Computed values

formula; case; theory; remark; absolute difference in vacuum-level step between the doped and undoped films [eV]
a free-standing (-111) film of 6 cation layers cut from monoclinic (P21/c) ZrO2; with 2 H2O taken up on each face, doped with 2 Al for Zr and 1 O vacancy per 44 Å² cell, dopants in the middle layers; r²SCAN+rVV10; "not checked against measurements; sensitive to the arrangement of H"; 0.01